Simulation summary

Formula, Space group, System, Theory, Calculated band gap in the photodiode [eV]
trigonal GaTe, P-3m1, "wavelength: 850, thickness: 1000, diameter: 30, bias: 2, gap: HSE06, bands: semilocal", "HSE06, with r²SCAN's spin-orbit correction", 1.19